Co6NiSn2Si2 in P3m1 | r2SCAN | net moment 0.6 μB/atom